- Sc7Si2Te2 (space group Imm2, #44), Al incorporated on the Si sublattice (Al_Si), 1-in-6 replacement: SevenNet-0 (machine-learned potential) ΔE_sub 0.94 eV
- BaSrMnO4 (space group I4mm, #107), Pb incorporated on the Sr sublattice (Pb_Sr), 1-in-4 replacement: hybrid DFT (HSE06) ΔE_sub 4.17 eV
- CrWN2 (space group Cm), V substituting for Cr, 1 in 8: MACE-MPA-0 (machine-learned potential) ΔE_sub -1.25 eV
- Pt2PdZn4 (space group I4/mmm), Ag substituting for Zn, 1 in 16: DFT (r2SCAN) ΔE_sub 0.85 eV
- ScInGe2O7 (space group C2, #5), Zr incorporated on the Sc sublattice (Zr_Sc), 1-in-4 replacement: SOGGA (remark: doubtful: it includes the strain energy of another functional's geometry) ΔE_sub 1.27 eV
- Ag2HPS4 (space group P1, #1), Si incorporated on the P sublattice (Si_P), 1-in-4 replacement: DFT (PBEsol) ΔE_sub -0.58 eV
- ordered Ag2Te0.5Se2.5 (space group I4/m, #87), S incorporated on the Se sublattice (S_Se) (next to 5 Ag and 1 Te), 1-in-15 replacement: mBEEF (remark: doubtful: it includes the strain energy of another functional's geometry) ΔE_sub 0.03 eV
- NbS (space group P3m1), Y substituting for Nb, 1 in 18: DFT (r2SCAN) ΔE_sub -1.51 eV
- Sr2Rh3Sn (space group R-3m, #166), Na incorporated on the Sr sublattice (Na_Sr), 1-in-8 replacement: hybrid DFT (HSE06) ΔE_sub 1.10 eV
- In2Si2O7 (space group C2/m), Pd substituting for In, 1 in 6: DFT (PBEsol) ΔE_sub 4.56 eV
- chalcopyrite MgSnSb2, In incorporated on the Mg sublattice (In_Mg), 1-in-10 replacement: DFT (PBEsol) (remark: doubtful) ΔE_sub 0.54 eV
- AuSbTe2 (space group Cmmm, #65), I incorporated on the Te sublattice (I_Te), 1-in-16 replacement: DFT (PBEsol) ΔE_sub 0.22 eV
- In5AlSb6 (space group P-4m2, #115), Bi incorporated on the Sb sublattice (Bi_Sb) (site 2 of 3), 1-in-24 replacement: DFT-LDA (remark: doubtful: it includes the strain energy of another functional's geometry) ΔE_sub 0.36 eV
- TiPtS4 (space group P-3m1), Rh substituting for Pt, 1 in 6: r2SCAN+D3(BJ)-ATM ΔE_sub 0.11 eV
- chalcopyrite CuGaS2 (space group I-42d), Sn substituting for Ga, 1 in 8: AM05 (remark: doubtful: it includes the strain energy of another functional's geometry) ΔE_sub 1.80 eV
- hexagonal MnCoGe, Ni incorporated on the Co sublattice (Ni_Co), 1-in-12 replacement: DFT (r2SCAN) ΔE_sub -0.38 eV
- Cs2KIrBr6 (space group Fm-3m), Pd substituting for Ir, 1 in 4: PET-OMat-S (machine-learned potential) ΔE_sub 0.05 eV
- KTlS3 (space group Cc, #9), N incorporated on the S sublattice (N_S) (next to 2 S), 1-in-18 replacement: DFT-LDA (remark: doubtful: it includes the strain energy of another functional's geometry) ΔE_sub 1.88 eV
- ordered Mg0.75Hg0.25Se (space group P-43m, #215), Ga incorporated on the Hg sublattice (Ga_Hg), 1-in-4 replacement: SevenNet-0 (machine-learned potential) ΔE_sub -0.97 eV
- ordered In0.75Al0.25N (space group P3m1, #156), Zn incorporated on the In sublattice (Zn_In) (site 1 of 6), 1-in-18 replacement: r2SCAN+rVV10 ΔE_sub 1.25 eV
- Co2Al2Si (space group P-3m1, #164), Cd incorporated on the Al sublattice (Cd_Al), 1-in-12 replacement: hybrid DFT (HSE06) ΔE_sub 2.11 eV
- β-Sr2SiO4 (space group P21/c, #14), Ru incorporated on the Sr sublattice (Ru_Sr) (17-fold site), 1-in-8 replacement: hybrid DFT (HSE06) ΔE_sub 7.19 eV
- InCrO2 (space group R-3m), Hg substituting for In, 1 in 7: rMS-RPBEl (remark: doubtful: it includes the strain energy of another functional's geometry) ΔE_sub 0.66 eV
- Y4CuSeS2 (space group P2/m, #10), Ta incorporated on the Y sublattice (Ta_Y) (next to 2 Cu, 3 S and 1 Se), 1-in-16 replacement: r2SCAN+SOC (remark: doubtful: it includes the strain energy of another functional's geometry) ΔE_sub 3.07 eV
- Ta3Al2C (space group P4132, #213), Ti incorporated on the Ta sublattice (Ti_Ta), 1-in-12 replacement: PET-OMat-S (machine-learned potential) ΔE_sub -0.37 eV
- tetragonal LaVO4 (space group I41/amd, #141), K incorporated on the La sublattice (K_La), 1-in-6 replacement: DFT (PBEsol) ΔE_sub 10.05 eV
- BaAg2BiAs (space group P4/nmm, #129), Sr incorporated on the Ba sublattice (Sr_Ba), 1-in-8 replacement: hybrid DFT (HSE06) ΔE_sub 0.35 eV
- zinc-blende MgSe (space group F-43m), Sn substituting for Mg, 1 in 27: SG4 ΔE_sub 2.50 eV
- SnGe2Si9 (space group Cm, #8), Pb incorporated on the Sn sublattice (Pb_Sn), 1-in-4 replacement: MACE-MPA-0 (machine-learned potential) ΔE_sub 0.78 eV
- fluorite-type CoSi2, Fe incorporated on the Si sublattice (Fe_Si), 1-in-32 replacement: optB86b-vdW (remark: doubtful: it includes the strain energy of another functional's geometry) ΔE_sub 0.97 eV
- CuBiSe2 (space group Pnma, #62), Te incorporated on the Se sublattice (Te_Se) (4-fold site), 1-in-16 replacement: hybrid DFT (HSE06) (remark: doubtful: it includes the strain energy of another functional's geometry) ΔE_sub 0.34 eV
- TiPtTe4 (space group P-3m1, #164), As incorporated on the Te sublattice (As_Te) (next to 3 Ti), 1-in-16 replacement: HSE06+D3(BJ) ΔE_sub 0.55 eV